First-principles data

compound; symmetry; case; theory; remark; result
ScSi; Pnma; -; vdW-DF-cx; doubtful: it includes the strain energy of another functional's geometry; E_f -0.91 eV per atom
monoclinic C₁₂H₈AgN₅O₃; C2; pressure: 1 GPa; HSE06+D3(BJ); -; theoretical bandgap energy 3.20 eV
V2OH2F2; C2/c; +2.4% shear strain between [010] and [001]; r²SCAN+rVV10; -; "largest single-site spin moment (m_max) 1.560 μ_B; strain-induced change in total energy 1.327 meV/atom; τ 1.655 GPa"
monoclinic Ru₅NiSi₆; C2/m; ε_[010] = -2%, uniaxial; DFT (r2SCAN); -; "longest Ni–X distance (X = first-shell neighbor) 2.502 Å; strain averaged over the two transverse directions 0.838 %"
monoclinic LiScHfCoCu₂Al₃; Pm; -; PET-OMat-S (machine-learned potential); -; E_f -0.35 eV per atom
Hf4NbS8Te2; P3m1; -; rVV10; -; volume 23.7 Å³ per atom
LuScB2O6; R-3; -; DFT (r2SCAN); -; theoretical bandgap energy 5.03 eV
monoclinic C₆Cl₂N₂S₄; P2₁/c; pressure: 2 GPa; DD-r²SCANH; -; theoretical bandgap energy 1.36 eV